Calculated properties

Formula	Symmetry	Method	Result
monoclinic Y3NTe3	P2_1/c, no. 14	r2SCAN+rVV10	electron effective mass mn* (density of states) 1.8 m0; NC (300 K) 6e+19 cm⁻³; energy distance from the lowest conduction band to the next 0.09 eV; hole effective mass mp* 0.47 m0; hole density-of-states effective mass 0.55 m0; Nv at 300 K 1e+19 cm⁻³
monoclinic K2NdPmTe4	P2/m, no. 10	r2SCAN+rVV10	electron effective mass mn* (density of states) 1.2 m0; NC (300 K) 3.2e+19 cm⁻³; energy distance from the lowest conduction band to the next 0.01 eV; hole effective mass mp* 0.54 m0; hole density-of-states effective mass 1.0 m0; Nv at 300 K 2.6e+19 cm⁻³
orthorhombic FeSeO4	Pnma, no. 62	r2SCAN+U	electron effective mass mn* (density of states) 0.51 m0; NC (300 K) 9.1e+18 cm⁻³; separation between the lowest conduction band and the next one of the same spin 1.16 eV; hole effective mass mp* 28 m0; hole density-of-states effective mass 15 m0; Nv at 300 K 1.5e+21 cm⁻³
LaSbO4	P21/c	DFT-r2SCAN	electron effective mass mn* (density of states) 0.55 m0; NC (300 K) 1e+19 cm⁻³; energy distance from the lowest conduction band to the next 0.64 eV; hole effective mass mp* 2.5 m0; hole density-of-states effective mass 2.5 m0; Nv at 300 K 9.7e+19 cm⁻³
tetragonal AuScTe2	P-42_1m, no. 113	r2SCAN+rVV10	electron effective mass mn* (density of states) 0.68 m0; NC (300 K) 1.4e+19 cm⁻³; energy distance from the lowest conduction band to the next 0.47 eV; hole effective mass mp* 0.31 m0; hole density-of-states effective mass 0.61 m0; Nv at 300 K 1.2e+19 cm⁻³
hexagonal NaPuO2(CO3)	P6_3/mmc, no. 194	DFT-r2SCAN	electron effective mass mn* (density of states) 14 m0; NC (300 K) 1.3e+21 cm⁻³; separation between the lowest conduction band and the next one of the same spin 0.00 eV; hole effective mass mp* 39 m0; hole density-of-states effective mass 30 m0; Nv at 300 K 4.1e+21 cm⁻³
monoclinic Na2LaPuSe4	P2/m, no. 10	r2SCAN+rVV10	electron effective mass mn* (density of states) 11 m0; NC (300 K) 8.7e+20 cm⁻³; separation between the lowest conduction band and the next one of the same spin 0.03 eV; hole density-of-states effective mass 19 m0; Nv at 300 K 2.1e+21 cm⁻³; splitting between the top valence band and the next same-spin band 0.00 eV
trigonal SrIrSiO6	P312, no. 149	DFT-r2SCAN	electron effective mass mn* (density of states) 2.3 m0; NC (300 K) 8.5e+19 cm⁻³; separation between the lowest conduction band and the next one of the same spin 0.49 eV; hole effective mass mp* 14 m0; hole density-of-states effective mass 10 m0; Nv at 300 K 7.9e+20 cm⁻³